Within DFT (PBEsol), the AuCuGa2La(110) surface (P4/nmm) (film 6.5 angstroms in thickness) is found to have an E_surf of 1.26 J m⁻². A neutral S vacancy (site 2 of 4) in CdHgSSe (Cm) (32-atom cell) was studied in HSE06 hybrid DFT, where its calculated largest spacing between adjacent energy levels near the Fermi level equals 1.288 eV and its calculated occupied-unoccupied gap equals 1.288 eV. As2NaPb2Rb (P3m1) was studied in HLE16, where its calculated largest spacing between adjacent energy levels near the Fermi level equals 0.574 eV and its calculated occupied-unoccupied gap equals 0.574 eV. Hf3RuZn2 (P4/mmm) was studied in MACE-MPA-0 (machine-learned potential), where its volume per atom equals 17.7 Å³ per atom. A (101) surface slab of CaCl2 (about 14 Å thick, with fluorine in place of the outermost chlorine) was studied in HISS, where its calculated band gap equals 6.55 eV. the FeLaO3(11-20) surface (R-3c) (film 5.4 angstroms in thickness) was studied in DFT (PBEsol), where its net magnetic moment μ equals 0.72 μB per atom. Within HSE06 hybrid DFT, As_P (site 3 of 3) in Al2Ga6N5P3 (Cm) (1 in every 6 substituted) is found to have a substitution energy of 0.75 eV. CrRh2 (P-62m) was studied in DFT (PBEsol), where its volume per atom equals 12.8 Å³ per atom. Within HSE06+D3(BJ), a neutral P vacancy (site 3 of 3) in AsP3 (R3m) (64-atom cell, As-rich) (remark: doubtful: it includes the strain energy of another functional's geometry) is found to have a defect formation energy of 1.73 eV. Within GAM, HfS4Se2SnTi (Cm) (remark: doubtful: it includes the strain energy of another functional's geometry) is found to have an alloy formation enthalpy from the Cm parent compounds HfTiSnS6 and HfTiSnSe6 of -25.24 meV atom⁻¹. S6Te2W3Zr (Imm2) was studied in r2SCAN meta-GGA (remark: doubtful: it includes the strain energy of another functional's geometry), where its formation enthalpy equals -0.82 eV atom⁻¹. Within HSE12s, the (10-10) surface of Hf3Ti2In3 (P63/mcm) (14.2 Å film) is found to have a work function of 4.58 eV. Within HSE06 hybrid DFT, a (100) film of Ti2ZnAl3 (about 8 Å thick (on the ordered crystal's own axes), with In for the outermost Al) is found to have a N(E) within ~0.2 eV of EF of 0.413 states/eV per atom. Within HSE06 hybrid DFT, the Ru6Ta5Zr(001) surface (P2/m) (film 13.6 angstroms in thickness) (remark: doubtful: it includes the strain energy of another functional's geometry) is found to have an E_surf of 2.39 J m⁻². Within DFT (PBEsol), Hg substituting for Al (site 2 of 5) in NbWAl10 (P312) (1 in 40) is found to have a substitution energy of 1.54 eV. Within HSE06 hybrid DFT, a neutral Se interstitial in Cd5Zn2S6Se (R3m) (42-atom cell) is found to have a max. displacement of host atoms of 1.965 Å.